Task: estimate the r2SCAN+SOC result for phosphorus incorporated on the antimony sublattice (P_Sb) in V6GeSb (space group #200) (1 in 4).
Answer: substitution energy E_sub -1.83 eV

Task: estimate the hybrid DFT (HSE06) result for magnesium incorporated on the gallium sublattice (Mg_Ga) (site 1 of 2) in InGa2Al2Sb5 (space group #8) (1 in 6) (remark: doubtful: it includes the strain energy of another functional's geometry).
Answer: substitution energy E_sub 0.51 eV

Q: What does hybrid DFT (HSE06) give for niobium incorporated on the tantalum sublattice (Nb_Ta) in TaFeGe (space group #186) (1 in 12) (remark: doubtful: it includes the strain energy of another functional's geometry)?
A: The substitution energy E_sub is -0.28 eV.

Task: estimate the PET-OMat-S (machine-learned potential) result for germanium incorporated on the bismuth sublattice (Ge_Bi) in anti-K2NiF4-type Ca4Bi2O (1 in 10).
Answer: substitution energy E_sub 0.98 eV

Task: estimate the hybrid DFT (HSE06) result for Ga substituting for Zn in ScAuZnIn (space group F-43m) (1 in 8) (remark: doubtful: it includes the strain energy of another functional's geometry).
Answer: substitution energy E_sub 0.23 eV

Task: estimate the optB86b-vdW result for gallium incorporated on the silicon sublattice (Ga_Si) in zinc metasilicate (ZnSiO3) (space group #72) (1 in 12) (remark: doubtful: it includes the strain energy of another functional's geometry).
Answer: substitution energy E_sub 5.33 eV

Q: What does PET-MAD-S 1.6 (machine-learned potential) give for Sr substituting for Ba in BaZrO3 (space group I4/mcm) (1 in 8)?
A: The substitution energy E_sub is 0.26 eV.

Task: estimate the hybrid DFT (HSE06) result for germanium incorporated on the arsenic sublattice (Ge_As) (site 4 of 4) in In2GaPAs2 (space group #6) (1 in 8).
Answer: substitution energy E_sub 1.57 eV

Task: estimate the SevenNet-l3i5 (machine-learned potential) result for P substituting for O in MgCdZn2O4 (space group I-4) (1 in 16).
Answer: substitution energy E_sub 4.29 eV

Q: What does MACE-MPA-0 (machine-learned potential) give for nickel incorporated on the cobalt sublattice (Ni_Co) in TiCoSi (space group #189) (1 in 9)?
A: The substitution energy E_sub is -0.06 eV.

Q: What does r2SCAN+D3(BJ) give for iodine incorporated on the chlorine sublattice (I_Cl) in N5S5Cl (space group #15) (1 in 4)?
A: The substitution energy E_sub is 0.64 eV.

Task: estimate the DFT (r2SCAN) result for Be substituting for Al in Ga3AlP2As2 (space group P-4m2) (1 in 4).
Answer: substitution energy E_sub 1.39 eV

Q: What does DFT-PBEsol give for lead incorporated on the indium sublattice (Pb_In) in Y3Ru2In (space group #123) (1 in 4)?
A: The substitution energy E_sub is 0.05 eV.

Q: What does DFT (r2SCAN) give for manganese incorporated on the magnesium sublattice (Mn_Mg) (3-fold site) in magnesium boron nitride (Mg3BN3) (space group #194) (1 in 24)?
A: The substitution energy E_sub is 1.20 eV.

Q: What does SOGGA11 give for silver incorporated on the strontium sublattice (Ag_Sr) in strontium metavanadate (SrV2O6) (space group #12) (1 in 6) (remark: doubtful: it includes the strain energy of another functional's geometry)?
A: The substitution energy E_sub is 6.93 eV.

Q: What does hybrid DFT (HSE06) give for zinc incorporated on the iron sublattice (Zn_Fe) in WFeCo2 (space group #123) (1 in 8)?
A: The substitution energy E_sub is -0.32 eV.

Q: What does MS-PBEl give for zinc incorporated on the aluminum sublattice (Zn_Al) (site 1 of 3) in InAl5 (space group #123) (1 in 20) (remark: doubtful: the k-mesh, or the interpolation on it, may be too coarse)?
A: The substitution energy E_sub is 0.01 eV.

Q: What does DFT-PBEsol give for nickel incorporated on the silicon sublattice (Ni_Si) (site 2 of 2) in orthorhombic iron disilicide (1 in 16)?
A: The substitution energy E_sub is 1.99 eV.

Task: estimate the SevenNet-l3i5 (machine-learned potential) result for tellurium incorporated on the iodine sublattice (Te_I) (site 2 of 2) in EuLaI4 (space group #15) (1 in 16).
Answer: substitution energy E_sub -0.06 eV

Q: What does HSE06+D3(BJ) give for Bi substituting for Te in Hf3S5Te (space group P3m1) (1 in 4)?
A: The substitution energy E_sub is 1.46 eV.

Task: estimate the BEEF-vdW result for sulfur incorporated on the nitrogen sublattice (S_N) (site 2 of 3) in In4N3P (space group #6) (1 in 12) (remark: doubtful: it includes the strain energy of another functional's geometry).
Answer: substitution energy E_sub -1.24 eV

Q: What does DFT-PBEsol give for potassium incorporated on the barium sublattice (K_Ba) in cubic perovskite BaFeO3 (1 in 8) (remark: doubtful)?
A: The substitution energy E_sub is 4.00 eV.

Q: What does hybrid DFT (HSE06) give for Zn substituting for Mg in Ca3MgO4 (space group Pmmm) (1 in 4) (remark: doubtful: it includes the strain energy of another functional's geometry)?
A: The substitution energy E_sub is 2.48 eV.

Q: What does HSE06+D3(BJ) give for titanium incorporated on the bismuth sublattice (Ti_Bi) (next to 6 Te) in Bi2Sb4Se3Te6 (space group #156) (1 in 6) (remark: doubtful: it includes the strain energy of another functional's geometry)?
A: The substitution energy E_sub is -1.13 eV.

Task: estimate the SevenNet-0 (machine-learned potential) result for cadmium incorporated on the aluminum sublattice (Cd_Al) in MgZrRhAl (space group #216) (1 in 8).
Answer: substitution energy E_sub 0.79 eV

Q: What does DFT-PBEsol give for niobium incorporated on the uranium sublattice (Nb_U) (next to 2 Fe and 12 Si) in U3Fe2Si7 (space group #10) (1 in 6)?
A: The substitution energy E_sub is 0.81 eV.

Q: What does hybrid DFT (HSE06) give for gold incorporated on the tungsten sublattice (Au_W) in omega-tungsten diboride (1 in 16)?
A: The substitution energy E_sub is 4.07 eV.

Q: What does MS-B86bl give for chlorine incorporated on the tellurium sublattice (Cl_Te) (next to 3 Bi and 3 Sb) in BiSb3Te3 (space group #12) (1 in 18) (remark: doubtful: it includes the strain energy of another functional's geometry)?
A: The substitution energy E_sub is -0.14 eV.

Task: estimate the hybrid DFT (HSE06) result for Pt substituting for Pd (site 2 of 2) in Pd2Al (space group Pnma) (1 in 16) (remark: doubtful: it includes the strain energy of another functional's geometry).
Answer: substitution energy E_sub -0.16 eV

Q: What does DFT (LDA) give for sulfur incorporated on the nitrogen sublattice (S_N) in LaIr2B2N (space group #139) (1 in 5) (remark: doubtful: it includes the strain energy of another functional's geometry)?
A: The substitution energy E_sub is 1.27 eV.

Task: estimate the DFT-PBEsol result for copper incorporated on the rhodium sublattice (Cu_Rh) in A15 Cr3Rh (space group #223) (1 in 8).
Answer: substitution energy E_sub 0.54 eV

Q: What does DFT-PBEsol give for titanium incorporated on the tin sublattice (Ti_Sn) in La4SnSe3 (space group #139) (1 in 4)?
A: The substitution energy E_sub is 4.07 eV.